ωB97M-V//ωB97X-D3(BJ) predicts that the gas-phase dissociation SbH2(iPr)⁺ → SbH2 + iPr⁺ (remark: not checked against measurements) has an energy of dissociation at 0 K of 1.00 eV. transition-state theory on rev-vdW-DF2//r2SCAN+rVV10 predicts that the reaction MoF6 → MoF5* + F* on clean copper (100) surface (lateral cell area 1.01 nm², under 10 Pa of gas) (remark: this method missed its lab check on sticking probabilities) has an Arrhenius activation energy at 250 °C, relative to the adsorbed state of 1.11 eV, a base-10 logarithm of the unimolecular rate constant from the adsorbed state in s⁻¹ at 250 °C of 0.9, a log10 of the rate constant of the reverse reaction in s⁻¹ at 250 °C of 8.1 and a log10 of the one-way (forward) rate per site in s⁻¹ at 250 °C, with no reverse reaction of -0.1.